Computed values

hybrid DFT (HSE06) run on CuPt-ordered GaAlAs2 (space group R3m) finished: calculated band gap Eg = 1.76 eV
rSCAN run on PdNi2TaTi2Ge3 (space group Amm2) finished: calculated band gap Eg = 0.00 eV
DFT-PBE run on Si3GeAs4SeO (space group P1) finished: calculated band gap Eg = 0.45 eV
DFT-PBEsol run on SnHgSeTe (space group Pmm2) finished: calculated band gap Eg = 0.00 eV
DFT-PBE run on Ga3NiY (space group Cmmm) finished: calculated band gap Eg = 0.00 eV
HSE06@PBE run on CuAu-ordered GaAlN2 (space group P-4m2), +3% shear strain between [110] and [001] finished: calculated band gap Eg = 4.11 eV
hybrid DFT (HSE06) run on BiLaSr2O6 (space group P4/mmm) finished: calculated band gap Eg = 0.00 eV
DFT (r2SCAN) run on LuYLa2O6 (space group Pm), -1% [001] uniaxial strain finished: calculated band gap Eg = 4.52 eV